DFT results

Crystal, Space group, Functional, Result
titanium vanadium oxide TiVO4, P21/c, r2SCAN+U, band-gap shift per unit pressure -3.3 meV/GPa; calculated slope of Eg versus the natural logarithm of volume 0.82 eV; calculated V(∂Eg^dir/∂V) 0.35 eV; volume scaling exponent of the magnetic moment 0.59; B 249 GPa
gadolinium ruthenium oxide Gd5Ru2O12, C2/m, r²SCAN, band-gap shift per unit pressure 4.5 meV/GPa; calculated slope of Eg versus the natural logarithm of volume -0.73 eV; calculated V(∂Eg^dir/∂V) -0.74 eV; volume scaling exponent of the magnetic moment 0.04; B 161 GPa
P4 Ru1 Si4, P1, r²SCAN, band-gap shift per unit pressure 6.0 meV/GPa; calculated slope of Eg versus the natural logarithm of volume -0.78 eV; calculated V(∂Eg^dir/∂V) -0.17 eV; B 128 GPa
YCuOS, P4/nmm, r²SCAN, band-gap shift per unit pressure 52.2 meV/GPa; calculated slope of Eg versus the natural logarithm of volume -5.09 eV; calculated V(∂Eg^dir/∂V) -5.09 eV; B 97.5 GPa